At the PBEsol level, CeOsSi3 [I4mm, tetragonal] shows a N(E) within ~0.4 eV of EF of 1.579 states/eV per atom. According to r2SCAN, the (010) surface of MgBi2O4 [C2/m] (6.7 Å film) has a surface energy σ of 0.7 J m-2. According to HSE06, Cd substituting for Ga in NbPt9Ga2 [P4/mmm] (1 in 4) has a substitutional energy of 1.0 eV. According to r2SCAN, the (110) surface of Au2Mg3Zn2 [Cmmm, orthorhombic] (11.9 Å film) has an average nearest-neighbour interatomic distance of 2.661 Å, an extent of the slab's atomic coordinates along the surface normal of 10.89 Å and a closest atom–atom distance of 2.437 Å. At the r2SCAN level, the Ga_Al^{0} defect in AlBaGaS4 [P4/nbm, tetragonal] (28-atom cell) shows an average displacement of first-nearest-neighbor atoms away from the defect site of 0.026 Å and a max. displacement of host atoms of 0.031 Å. At the HSE06 level, the (101) surface of KP2Rh2 [I4/mmm, tetragonal] (7.4 Å film) shows an electron work function of 4.5 eV. At the r²SCAN+SOC level, the (11-20) surface of BaMgPdSr [R3m, rhombohedral] (11.4 Å film) shows a calculated energy band gap of 0.0 eV. According to r²SCAN+rVV10, the V_P^{0} defect (next to 3 Cu) in CoCuP2Sr2 [P-6m2, hexagonal] (24-atom cell, from the pure elements) has a defect formation energy of 3.6 eV. According to HSE06, InTeZr [I4/mmm, tetragonal] (remark: doubtful: it includes the strain energy of another functional's geometry) has a formation energy of -0.7 eV/atom. At the r2SCAN level, the (110) surface of AuBa3 [Cmcm, orthorhombic] (8.4 Å film) shows a N(E) within ~0.2 eV of EF of 1.328 states/eV per atom. At the SevenNet-l3i5 (machine-learned potential) level, the (100) surface of CoTi2 [I4/mmm, tetragonal] (11.8 Å film) shows a surface energy σ of 2.1 J m-2. According to HSE06, the Ga_Sb^{0} defect in GaSb [R-3m, rhombohedral] (28-atom cell, Ga-rich) (remark: doubtful: it includes the strain energy of another functional's geometry) has a defect formation energy of 1.0 eV. At the r²SCAN+SOC level, the (111) surface of Ag3AuIn8 [Pm-3m, cubic] (7.6 Å film) shows an electron work function of 4.0 eV. According to HISS, the (001) surface of BiCa2F [P21/c, monoclinic] (13.8 Å film) (remark: doubtful: it includes the strain energy of another functional's geometry) has a surface energy σ of 0.4 J m-2. At the r²SCAN+SOC level, ordered Zr0.625Ti0.375N [P4/mmm, tetragonal] shows a N(E) within ~0.4 eV of EF of 0.373 states/eV per atom. At the HSEsol level, ordered Mg0.75Zn0.25S0.75Te0.25 [Pm, monoclinic] shows a calculated energy band gap of 2.9 eV. At the r²SCAN+rVV10 level, B2NiRh3 [C2/m, monoclinic] shows a calculated energy band gap of 0.0 eV. At the PBEsol level, the Al_Ge^{0} defect in AlCo6Ge [P4/mmm, tetragonal] (32-atom cell, from the pure elements) shows a defect formation energy of -0.6 eV. At the r2SCAN level, GaPt3Sc4 [R-3m, rhombohedral] shows a mean atomic volume of 18 Å^3/atom. According to MACE-MPA-0 (machine-learned potential), the (010) surface of BiCaO3 [P21/c, monoclinic] (9.0 Å film) has a surface energy σ of 0.6 J m-2. According to MS-B86bl, the Cl_O defect in spinel GeNi2O4 (1 in 32) (remark: doubtful: it includes the strain energy of another functional's geometry) has a substitutional energy of 3.6 eV. At the EAM (force field) level, Cu6NiW [P4/mmm, tetragonal] shows a mean atomic volume of 12 Å^3/atom. At the r2SCAN level, the (001) surface of SrCrO4 [I41/a] (6.1 Å film) shows a surface energy σ of 0.5 J m-2. According to HISS, vanadium on the Pt site (next to 3 Se and 3 Te) in a sheet of Pt3Se4Te2 (1 in 9) (remark: doubtful) has an electron affinity χ of 5.1 eV. At the HSE06 level, HfZr2Cu [P4/mmm] shows a calculated energy band gap of 0.0 eV. At the LDA level, V3Ni [Pm-3n] shows a N(E) within ~0.4 eV of EF of 1.361 states/eV per atom. At the HSE06 level, the As_S defect in ordered ZnS0.2Se0.6Te0.2 [R3m, rhombohedral] (1 in 4) (remark: doubtful: it includes the strain energy of another functional's geometry) shows a substitutional energy of 2.1 eV. According to DD-PBE0, the Co_Al defect in AlO3Sc perovskite [Pnma, orthorhombic] (1 in 8) has a calculated widest band gap in the vicinity of the Fermi level of 5.567 eV and a calculated E_gap (HOMO-LUMO) of 5.567 eV. According to HSE06, In3RhSc3Sn2 [P31m, trigonal] has a N(E) within ~0.4 eV of EF of 0.335 states/eV per atom. At the r2SCAN level, the Pd_Ag^{0} defect in AgCu4PdSn2 [Pm, monoclinic] (32-atom cell, from the pure elements) shows a defect formation energy of -0.9 eV. At the SCAN level, the (010) surface of Ca2MgN4W [Pmn21, orthorhombic] (12.8 Å film) shows a valence band maximum below the vacuum level of 3.2 eV. According to optPBE-vdW, the (11-20) surface of ordered Ba0.5Sr0.5ZnSn [P-3m1, trigonal] (6.9 Å film) has a N(E) within ~0.2 eV of EF of 0.563 states/eV per atom.